Calculated properties

When Zn2BeSTeSe (C2) is calculated with DFT (PBEsol), the low-frequency dielectric constant is 10.
When SnAu4Sb (P4/mmm) is calculated with DFT (PBEsol), the density of states within about 0.2 eV of the Fermi energy is 0.304 states/eV per atom.
When Li6PO5F (F-43m) is calculated with r2SCAN meta-GGA (remark: without LO-TO splitting), the highest-frequency Γ mode without LO–TO splitting is 1052 cm-1.
When SnGe8Pb3 (Pmm2) is calculated with r2SCAN+SOC (remark: doubtful: it includes the strain energy of another functional's geometry), the formation energy from the elements is 0.2 eV atom⁻¹.
We ran rMS-RPBEl on ordered LiGaS1.5Se0.5 (C2) and found that its mean atomic volume is 22 Å^3/atom.
When BiVNbTi (I4/mmm) is calculated with HISS, the density of states within about 0.2 eV of the Fermi energy is 0.334 states/eV per atom.
When TaHf3C2N2 (Cmmm) is calculated with PET-OMat-S (machine-learned potential), the formation energy from the elements is -1.3 eV atom⁻¹.
When AuPt2Hf (P4/mmm) is calculated with GAM, the lowest optical phonon frequency at Γ (imaginary shown as negative) is 100.7 cm-1.